DFT results

Crystal, Space group, System, Method, Remark, Surface formation energy [J/m^2]
orthorhombic SnPb₂Se₃, #71, "(100) surface plane, film 6.4 angstroms in thickness", PBEsol, -, 0.55
marcasite FeTe2, Pnnm, "(010) surface, 12.3 Å film", PW91, doubtful: it includes the strain energy of another functional's geometry, 0.99